Simulation summary

Q: What does r2SCAN give for an O atom (bonded to 1 Ga and 2 Zn; 3.41 Å from the defect) at an O vacancy (charge 0; the missing O was bonded to 3 In and 1 Zn; nearest metals Zn at 1.6 Å, In at 2.0 Å, In at 2.3 Å, In at 2.5 Å and Zn at 3.0 Å) in amorphous InGaZnO4 (remark: not checked against measurements; a learned potential made the glass; with the core hole its sign may differ)?
A: The initial-state chemical shift of the O 1s binding energy from its mean in the defect-free film is 0.20 eV and the initial-state O 1s core-level binding energy shift relative to the same atom in the defect-free structure is -0.23 eV.